Computed values

A neutral Sc vacancy in YSc2Al3N6 in P-3m1 (48-atom cell) was studied in r²SCAN, where its average outward displacement of the defect's nearest neighbors equals 0.107 angstrom and its displacement d_max of the most displaced host atom equals 0.126 angstrom.
A neutral O vacancy (site 4 of 4) in Lu2TaNbO8 in P2 (24-atom cell) was studied in DD-RSH-CAM, where its computed largest gap near EF equals 3.638 eV and its computed highest occupied to lowest unoccupied eigenvalue gap equals 2.810 eV.
Rh substituting for Co (next to 6 Co, 3 Cu and 3 Ni) in Co4NiCu in R3 (1 in 16) was studied in BLYP (remark: doubtful: it includes the strain energy of another functional's geometry), where its substitution energy E_sub equals 0.03 eV.
Mg3CdF8 in Cmmm was studied in HSE06, where its computed largest gap near EF equals 6.954 eV and its computed highest occupied to lowest unoccupied eigenvalue gap equals 6.954 eV.
Within GGA-PBEsol, the (11-20) RbLi2InCl6 surface in R-3 (12.7-Å-thick slab) is found to have an ionization potential (IP) of 7.31 eV.
A neutral zinc antisite on the mercury site (Zn_Hg) (site 1 of 2) in ordered Mg0.2Hg0.4Zn0.4Te in Cm (30-site supercell) was studied in GGA-PBEsol, where its computed largest gap near EF equals 0.338 eV and its computed highest occupied to lowest unoccupied eigenvalue gap equals 0.338 eV.
Within MS-B86bl, the (100) surface of Pt3In in I4/mmm (8.1 Å film) is found to have a WF of 4.96 eV.
the (010) SrHOI surface in Pnma (6.3-Å-thick slab) was studied in HSE12+SOC (remark: doubtful: it includes the strain energy of another functional's geometry), where its surface energy per unit area equals 0.46 J/m².
Within PET-OMat-S+D3(BJ) (machine-learned potential), CdIn7Se8 in Pm (middle dopant–dopant configuration) is found to have an energy change ΔE on forming the pair from isolated defects of 0.457 eV.
MnCoNi6 in C2/m was studied in optB88-vdW, where its electronic density of states near the Fermi level (within about 0.4 eV) equals 1.342 states/eV per atom, its spin polarization near the Fermi level equals -40.15 % and its largest single-site spin moment (m_max) equals 3.043 Bohr magnetons.
Within AM05, Pd3Sn in I4/mmm is found to have an electronic density of states near the Fermi level (within about 0.4 eV) of 0.408 states/eV per atom.
Within PET-OMat-S+D3(BJ) (machine-learned potential), an iridium dopant on a hafnium site (Ir_Hf) in scheelite-type HfGeO4 (substitution level 1/10) is found to have a substitution energy E_sub of 11.55 eV.
Within MACE-MPA-0 (machine-learned potential), Fe2Ni5 in C2/m is found to have a volume per atom of 11.2 Å³ per atom.
the (100) Ni7Cu3 surface in C2/m (12.3-Å-thick slab) was studied in PET-OMat-S (machine-learned potential), where its surface energy per unit area equals 2.20 J/m².
Within r2SCAN+rVV10, H substituting for O (4-fold site) in NiCu3O6 in Cmmm (1 in 18) (remark: doubtful: it includes the strain energy of another functional's geometry) is found to have a substitution energy E_sub of 1.59 eV.
Within r²SCAN, the (010) CoPt3Ni3 surface in Imm2 (9.0-Å-thick slab) is found to have a total magnetic moment per atom of 0.82 Bohr magnetons per atom.
An yttrium dopant on a zirconium site (Y_Zr) in ZrRu3C in Pm-3m (substitution level 1/8) was studied in r²SCAN, where its electronic density of states near the Fermi level (within about 0.4 eV) equals 0.321 states/eV per atom.
Within r²SCAN, V substituting for Ga in D03 Fe3Ga in Fm-3m (1 in 8) (remark: doubtful) is found to have an electronic density of states near the Fermi level (within about 0.4 eV) of 0.682 states/eV per atom, a spin polarization near the Fermi level of -49.31 %, a total spin moment per cell of 59.29 Bohr magnetons and a largest single-site spin moment (m_max) of 2.753 Bohr magnetons.
Hf3Se2Te4 in P3m1 was studied in rev-vdW-DF2 (remark: doubtful), where its electronic density of states near the Fermi level (within about 0.4 eV) equals 0.235 states/eV per atom.
Within vdW-DF-C09, BiSeCl in Pnma is found to have a hole eff. mass (directional harmonic avg.) of 0.870 m0.
A bromine dopant on a sulfur site (Br_S) in PdAsS in P213 (substitution level 1/8) was studied in HSE06, where its electronic density of states near the Fermi level (within about 0.4 eV) equals 0.295 states/eV per atom.
the (100) Hf2CrSi2 surface in P4/mbm (16.0-Å-thick slab) was studied in GGA-PBEsol, where its average distance from each atom to its closest neighbor equals 2.513 angstrom, its geometric slab thickness excluding atomic radii equals 14.88 angstrom and its minimum interatomic distance equals 2.399 angstrom.
Within optB88-vdW, the (10-11) AlB2 surface in P6/mmm (18.3-Å-thick slab) is found to have a WF of 4.34 eV.
Within HSE06, I substituting for S (site 1 of 6) in Na2In2SiS6 in Cc (1 in 24) is found to have a substitution energy E_sub of 1.57 eV.
A neutral indium-site vacancy (V_In) (site 2 of 4) in In6P2As3Sb in Pmm2 (relative to the pure elements, supercell of 24 atoms) was studied in PBEsol+D3(BJ) (remark: doubtful: it includes the strain energy of another functional's geometry), where its defect formation enthalpy ΔHf equals 3.99 eV.
the (110) MoSi2-type OsAl2 surface (8.9-Å-thick slab) was studied in r²SCAN, where its surface energy per unit area equals 2.18 J/m².
Within r²SCAN, the neutral cadmium self-interstitial (Cd_i) in Cd4Zn2Se5Te in Cm (36-site supercell) is found to have a displacement d_max of the most displaced host atom of 0.198 angstrom.
Within LDA, a chlorine dopant on a selenium site (Cl_Se) in Ag3AsSe4 in P-43m (substitution level 1/16) is found to have an electronic density of states near the Fermi level (within about 0.4 eV) of 0.400 states/eV per atom.
the (100) ThAsS surface in P4/nmm (7.9-Å-thick slab) was studied in r2SCAN+SOC, where its ionization potential (IP) equals 4.55 eV.
Within r²SCAN, a (001)-oriented film of Ru2Co3 (around 13 Å thick, {110} surface in the parent cubic setting, substitutional Ir on the outermost Ru sites) is found to have an electronic density of states near the Fermi level (within about 0.2 eV) of 0.994 states/eV per atom, a spin polarization near the Fermi level of -39.34 % and a largest single-site spin moment (m_max) of 2.060 Bohr magnetons.
Within TM, Ru3Ir2Co in P-3m1 is found to have an electronic density of states near the Fermi level (within about 0.4 eV) of 1.076 states/eV per atom, a spin polarization near the Fermi level of -8.24 % and a largest single-site spin moment (m_max) of 1.457 Bohr magnetons.
Within r²SCAN, Zr4NiS8 in C2/m is found to have a lowest optical-branch frequency at the BZ center (negative for an imaginary mode) of 28.92 1/cm.